Calculated properties

1. Ca2BiSb2 (space group Immm): GGA-PBEsol frequency of the lowest Γ-point optical mode (negative values denote imaginary frequencies) 46.76 cm-1
2. Al3As4Ca4GaO4 (space group P1): r²SCAN (remark: without LO-TO splitting) highest phonon wavenumber at q = 0 (without LO–TO splitting) 675 cm-1
3. Al, [111] axis strained uniaxially by -1.2%: HSE density of states within about 0.2 eV of the Fermi energy 0.349 states/eV per atom, avg. Fermi velocity v_F 16.23 10⁵ m/s, strain energy per atom 0.506 meV per atom, uniaxial normal stress (compression negative) -1.440 GPa
4. BrI5P3Rh3 (space group P31m): HSE06+D3(BJ) calculated lowest direct bandgap 0.477 eV, hole effective mass m_h* harmonically averaged over directions 0.430 m0
5. Co3NPt (space group Pm-3m): BEEF-vdW average volume per atom 11.2 A^3/atom
6. Au2CaSrZn (space group Imm2), [001] axis strained uniaxially by +1%: HSE density of states within about 0.2 eV of the Fermi energy 0.369 states/eV per atom, strain energy per atom 0.461 meV per atom, uniaxial normal stress (compression negative) 0.643 GPa
7. AlCrNiTi (space group F-43m), [001] axis strained uniaxially by +2.4%: GGA-PBEsol density of states within about 0.2 eV of the Fermi energy 1.437 states/eV per atom, avg. Fermi velocity v_F 1.233 10⁵ m/s, degree of spin polarisation around E_F -75.40 %, largest local magnetic moment (spin contribution) 1.062 Bohr magnetons, strain energy per atom 1.231 meV per atom, uniaxial normal stress (compression negative) 1.382 GPa
8. AsBaHMg (space group P3m1): PET-OMat-S (machine-learned potential) (remark: without LO-TO splitting) highest phonon wavenumber at q = 0 (without LO–TO splitting) 933 cm-1
9. Ga4InRhY (space group P4/mmm): r²SCAN density of states within about 0.2 eV of the Fermi energy 0.252 states/eV per atom
10. BaCa2O3 (space group Immm): r²SCAN+rVV10 formation energy -3.02 eV atom⁻¹
11. Ca3HgZn2Te6 (space group P3m1): DD-r²SCANH calculated E_g 1.74 eV
12. Ag2Ba2F2SeTe (space group P4mm), biaxially strained by +1.5% in the (100) plane: r²SCAN average volume per atom 24.3 A^3/atom
13. Al3N2P (space group I-4m2): HSE Debye temperature (elastic) 739.9 K
14. GeS2 (space group Ibam), at the lattice parameters of SiS2: PET-OMAD-S+D3(BJ) (machine-learned potential) (remark: without LO-TO splitting) highest phonon wavenumber at q = 0 (without LO–TO splitting) 460 cm-1
15. GaNiTa (space group F-43m), (001) biaxial strain, ε_∥ = +2%, ε_⊥ = 0: MS-PBEl strain energy per atom 14.60 meV per atom, mean biaxial stress (tension positive) 7.416 GPa
16. AsB3N2 (space group C222): PET-MAD-S 1.6 (machine-learned potential) bulk modulus K 249 GPa
17. Be4O7Se (space group F-43m), at the lattice parameters of Be4TeO7: r²SCAN calculated E_g 0.27 eV
18. Ti3Zn2Ge (space group P4/mmm): PBEsol+DMFT largest long-lived d-shell local moment in the paramagnetic state 0.522 Bohr magnetons, highest instantaneous on-site magnetic moment of the d electrons 1.765 Bohr magnetons, quasi-particle mass in units of the bare band mass 1.426
19. Mn4ScTi (space group F-43m), (111) biaxial strain, ε_∥ = -3%, ε_⊥ = 0: mBEEF (remark: doubtful) density of states within about 0.2 eV of the Fermi energy 0.765 states/eV per atom, degree of spin polarisation around E_F 34.87 %, largest local magnetic moment (spin contribution) 1.508 Bohr magnetons
20. Ag5Ti (space group P4/mmm), at the lattice parameters of ZrAg5: GGA-PBEsol calculated E_g 0.00 eV
21. KAgF2 (space group P63/mmc), +1.5% biaxial strain in the (11-20) plane: GGA-PBEsol strain energy per atom 1.356 meV per atom, mean biaxial stress (tension positive) 0.901 GPa
22. Cl6STl2 (space group Fm-3m): PET-OMAD-S (machine-learned potential) bulk modulus K 20 GPa
23. I2NbO (space group C2): rVV10 max. Γ phonon freq. (computed cell) 384.8 cm-1
24. CaZn2In (space group P4/mmm), on the lattice of CaAu2In: HSE density of states within about 0.2 eV of the Fermi energy 0.477 states/eV per atom, avg. Fermi velocity v_F 8.300 10⁵ m/s